Simulation summary

crystal; system; theory; remark; result
a-SiCN:H with 39 at.% H (modeled as Si36N22C28H54); reaction Si-CH3 + H2S → Si-SH + CH4 of one molecule with one Si-CH3 bond, averaged over 3 representative bonds; PBE0-D3(BJ) on r2SCAN+rVV10 geometries; "the same calculation in r2SCAN+rVV10 missed its lab check on reaction energies; the glass is a bond-switching model"; energy of reaction (referenced to the free gas and pristine glass, with the byproduct desorbed to the gas phase, negative when favorable) -0.88 eV
the reaction (EtCp)* + O* → cyclo[C(CH2CH2)CHCHCHCH]* + OH* on Ru(10-11); -; optB88-vdW//rev-vdW-DF2; not checked against measurements; reaction energy at infinite separation of the adsorbed species 0.32 eV
reaction Al(EtCp)I* → AlI* + (EtCp)* on Al/Co-terminated CoAl(110); -; r2SCAN+rVV10//rev-vdW-DF2; "this method puts whole depositions too far uphill; the slab's lower magnetic state isn't used"; reaction energy at infinite separation of the adsorbed species 0.23 eV
Si(110) at 1 ML H coverage (one H on every top-layer Si); "reaction SiH3Me → SiH2Me* + H* (opening one of the surface's Si-Si bonds; SiH3Me = methylsilane), 1.25 nm² supercell"; rev-vdW-DF2//r2SCAN+rVV10; not checked against measurements; reaction energy from the separated reactants to the adsorbed products 0.83 eV
bond-breaking step that turns adsorbed CHNH into adsorbed CNH plus hydrogen adatom on Co/Si-terminated CoSi2(110); -; RPBE//rev-vdW-DF2; not checked against measurements; reaction energy at infinite separation of the adsorbed species 0.71 eV
Al(C2H5)2* + TaBr5* -> Al(C2H5)2Br* + TaBr4* on Al-terminated Al3Ta (110); -; r2SCAN+rVV10//rev-vdW-DF2; this method puts whole depositions too far uphill; reaction energy at infinite separation of the adsorbed species -1.52 eV
organosilicate glass (SiCOH) with 25% of the bridging O atoms replaced by CH2 (Si32C16O48H32 supercell); reaction Si-C + HCl → Si-Cl + H-C of one molecule with one Si-C bond, at one 1.87 Å Si–C linkage selected for a low-energy saddle point, target Si bonded to 2 O and 2 C, leaving C to 2 H and 2 Si, with Si–C–X angles of 108°, 108° and 120°; r2SCAN+rVV10; "this method missed its lab check on reaction energies; the glass is a bond-switching model"; E(product) − E(empty glass) − E(free molecule) -0.02 eV
a-SiO2 (4.1 OH/nm²); reaction OH* + BuNH2 → C4H10N* + H2O (BuNH2 = butylamine), 1.45 nm² supercell; optB88-vdW//r2SCAN+rVV10; "not checked against measurements; one patch of a glass that a learned potential made; the gaseous product is hardly bound there; the slab has a lower form"; reaction energy from the separated reactants to the adsorbed products 0.09 eV
BF3(a) → BF2(a) + F(a) on the Mo(321) facet; -; RPBE//rev-vdW-DF2; not checked against measurements; reaction energy at infinite separation of the adsorbed species -0.49 eV
CCH2CH2CHCCH2CHC(a) → CCH2CH2CCCH2CHC(a) + H(a) on the Ir(211) facet; -; optB88-vdW//rev-vdW-DF2; not checked against measurements; reaction energy at infinite separation of the adsorbed species -0.57 eV
I atom transfer from adsorbed SiClI2 to the Si-terminated NbSi2(10-12) surface, leaving SiClI*; -; r2SCAN+rVV10//rev-vdW-DF2; not checked against measurements; reaction energy at infinite separation of the adsorbed species -0.64 eV
the reaction SiF* → F* + Si* on Si-terminated C54-TiSi2(111); -; optB88-vdW//rev-vdW-DF2; "not checked against measurements; the surface itself rearranges"; reaction energy at infinite separation of the adsorbed species 0.03 eV
bare NiO(100) surface; "etch step *OH + *OH → *O + H2O(g) (H2O forming from OH and a neighbouring OH; once the site has reacted with 2 HCl), 1.38 nm² surface cell"; HSE06-D3(BJ)//r2SCAN+rVV10; "not checked against measurements; no Hubbard U; the initial surface may have a lower form"; "E_rxn to the isolated products 1.20 eV; reaction energy to the adsorbed products, before desorption 1.30 eV"
reaction NiCl* + H* → Ni* + HCl* on Ni-terminated δ-Ni2Si(100) (axes b < a < c); -; optB88-vdW//rev-vdW-DF2; this method puts whole depositions too far uphill; reaction energy at infinite separation of the adsorbed species 1.09 eV
bilayer-stepped 4H-SiC(000-1), otherwise H-saturated; "reaction SiH2(g) → SiH2* (addition to dangling bonds; the Si atom bridges the two sites) at an atom of a step's edge and the lower terrace's nearest (bare Si and bare C), 2.62 nm² surface cell"; rev-vdW-DF2//r2SCAN+rVV10; "not checked against measurements; a structure isn't fully relaxed"; reaction energy ΔE, separated reactants → product -5.14 eV
SiHCl3* → SiCl3* + H* on the Mo/Si-terminated (110) surface of tetragonal MoSi2; -; r2SCAN+rVV10//rev-vdW-DF2; not checked against measurements; reaction energy at infinite separation of the adsorbed species 0.17 eV